First-principles data

SbGaSSe2 (R3m) / PBEsol+D3 (remark: without LO-TO splitting) / top zone-centre optical mode 396 cm⁻¹
Mg2HgZn2O5 (R3m) / CHGNet 0.3.0+D3(BJ) (machine-learned potential) (remark: without LO-TO splitting) / top zone-centre optical mode 543 cm⁻¹
K2GeCl6 (I4/m) / DFT-r2SCAN (remark: without LO-TO splitting) / top zone-centre optical mode 315 cm⁻¹
K3MgCdBiO6 (C2), on the lattice of K3MgCoBiO6 / PET-OMat-S (machine-learned potential) (remark: without LO-TO splitting) / top zone-centre optical mode 529 cm⁻¹